DFT results

- amorphous indium zinc oxide with an atomic In:Zn ratio of 5:1, In atom (bonded to 5 O; to 6 O without the defect; 3.04 Å from the defect) at interstitial H (charge +1; as a hydroxyl; nearest metals Zn at 2.4 Å, In at 2.6 Å, In at 2.7 Å, In at 2.8 Å and Zn at 2.8 Å): HSE06 on r2SCAN geometries (remark: such values missed their lab check, which had only other elements; a learned potential made the glass) quadrupole coupling C_Q of ¹¹⁵In 259 MHz
- amorphous phase of In-Ga-Zn-O with 3:2:1 cation stoichiometry, In atom (bonded to 5 O at 2.09 to 2.38 Å), sample 4, generated by quenching, no defect introduced: r2SCAN with semicore states (remark: such values missed their lab check, which had only other elements; a learned potential made the glass) quadrupole coupling C_Q of ¹¹⁵In 237 MHz
- amorphous In2O3, In atom (bonded to 5 O at 2.09 to 2.16 Å), defect-free, quenched sample 7: LAK on r2SCAN geometries (remark: such values missed their lab check, which had only other elements; a learned potential made the glass) quadrupole coupling C_Q of ¹¹⁵In 282 MHz
- amorphous indium gallium oxide with an atomic In:Ga ratio of 2:1, In atom (bonded to 6 O; 3.30 Å from the defect) at interstitial H (charge +1; as a hydroxyl; nearest metals In at 2.5 Å, In at 2.6 Å, In at 2.7 Å, In at 2.7 Å and Ga at 3.2 Å): LAK on r2SCAN geometries (remark: such values missed their lab check, which had only other elements; a learned potential made the glass; the sign means little, as η is near 1) quadrupole coupling C_Q of ¹¹⁵In 212 MHz
- amorphous In-Zn oxide (In:Zn = 2:1), In atom (neighbours O at 2.06, 2.12, 2.20 and 2.21 Å; H at 1.79 Å; nearest metal Zn at 3.25 Å; 1.79 Å from the defect) at an O vacancy holding one H (charge +1; as H on metal; the missing O was bonded to 4 In; nearest metals In at 2.1 Å, In at 2.2 Å, In at 2.4 Å, In at 2.8 Å and Zn at 3.7 Å): r2SCAN meta-GGA (remark: such values missed their lab check, which had only other elements; a learned potential made the glass; the structure isn't a minimum in HSE06) quadrupole coupling C_Q of ¹¹⁵In -236 MHz, field-gradient asymmetry η 0.14